formula; symmetry; case; method; remark; work function [eV]; experiment
BaAl4(100) surface; I4/mmm, #139; 9.2 Å thick layer; PBE; -; 3.5; -
V2CO2; I-4m2, #119; isolated sheet, 1L; PBE+D3(BJ); -; 5.3; -
LiMg2(10-10) surface; P-3m1, #164; 8.2 Å thick layer; PBE; -; 3.0; -
Li2RhGa(110) surface; F-43m, #216; 4.2 Å thick layer; PBEsol; -; 3.4; -
Hf2ZrSe3Te3; Cm, #8; isolated sheet, N = 2 layers; PBE+D3(BJ); -; 4.9; -
Ni2AuSn(110) surface; Fm-3m, #225; 8.6 Å thick layer; PBEsol; -; 4.9; -
Nb2Cr2CN(110) surface; P4mm, #99; 8.6 Å thick layer; optB88-vdW; -; 4.2; -
TaWN2(010) surface; Cm, #8; 7.6 Å thick layer; PBEsol; -; 4.0; -
ZrVC2(10-10) surface; R-3m, #166; 3.6 Å thick layer; PBE; -; 3.1; -
CrAu3(111) surface; Pm-3m, #221; 4.7 Å thick layer; r²SCAN; doubtful; 4.9; -
BaAg2As2(100) surface; I4/mmm, #139; 4.5 Å thick layer; PBE; doubtful; 2.6; -
Ni2GeSi(010) surface; Pmc2_1, #26; 5.6 Å thick layer; PBE; -; 4.5; -
Y2Sc2AlPN4(010) surface; Imm2, #44; 9.1 Å thick layer; PBE; -; 2.7; -
V2CSi(11-20) surface; R-3m, #166; 7.2 Å thick layer; PBE; -; 3.9; -
rock-salt ZrC; Fm-3m; (001) surface, 18.8 Å film; PBE; -; 4.0; ZrC (Fm-3m): work function = 3.8 eV
TaSiAs(100) surface; P4/nmm, #129; 8.7 Å thick layer; LDA; -; 4.7; -